Calculated properties

- SnZnAu₂Te₄ in I-42m: MACE-MPA-0 (machine-learned potential) (remark: without LO-TO splitting) highest zone-center phonon frequency 155 cm⁻¹
- Al₂LuLaO₆ in P4/mmm: MACE-MPA-0+D3(BJ) (machine-learned potential) (remark: without LO-TO splitting) highest zone-center phonon frequency 830 cm⁻¹